Calculated properties

Formula	Case	Functional	Remark	Result
gaseous TaBr	name: tantalum monobromide	binary-encounter-Bethe (BEB) theory on G0W0 levels//ωB97X-D3(BJ)	not checked against measurements; a ground state's spin is unsure	maximum total electron ionization cross section σ_max 11.5 Å²; energy of the electron-impact ionisation cross-section maximum 53 eV
gaseous GaMe(nBu)	name: butyl(methyl)gallium	binary-encounter-Bethe (BEB) theory on Hartree-Fock orbitals with an ωB97M-V threshold	this method missed its lab check	maximum total electron ionization cross section σ_max 17.1 Å²
gaseous AlCl3(SMe2)	name: trichloro(dimethyl sulfide)aluminium	binary-encounter-Bethe (BEB) theory on G0W0 levels//ωB97X-D3(BJ)	this method missed its lab check	maximum total electron ionization cross section σ_max 22.6 Å²
gaseous InMe(OMe)2	name: dimethoxo(methyl)indium	binary-encounter-Bethe (BEB) theory on Hartree-Fock orbitals with an ωB97M-V threshold	this method missed its lab check	maximum total electron ionization cross section σ_max 15.5 Å²
gaseous SiF(OMe)3	name: fluorotrimethoxysilane	binary-encounter-Bethe (BEB) theory on Hartree-Fock orbitals with an ωB97M-V threshold	this method missed its lab check	maximum total electron ionization cross section σ_max 15.5 Å²
gaseous SnPhCl3	name: trichloro(phenyl)tin	binary-encounter-Bethe (BEB) theory on G0W0 levels//ωB97X-D3(BJ)	this method missed its lab check	maximum total electron ionization cross section σ_max 27.0 Å²
gaseous ZnHEt	name: ethylhydridozinc	binary-encounter-Bethe (BEB) theory on G0W0 levels//ωB97X-D3(BJ)	this method missed its lab check	maximum total electron ionization cross section σ_max 9.68 Å²
gaseous CuS	name: copper monosulfide	binary-encounter-Bethe (BEB) theory on G0W0 levels//ωB97X-D3(BJ)	not checked against measurements	maximum total electron ionization cross section σ_max 7.54 Å²; energy of the electron-impact ionisation cross-section maximum 88 eV